{"compound": "reaction MoH2Cp2* + H* → MoH2(Cp)* + CpH* on Mo(110)", "method": "r2SCAN+rVV10//rev-vdW-DF2", "remark": "this method puts whole depositions too far uphill", "energy of reaction with all species adsorbed separately [eV]": -1.40}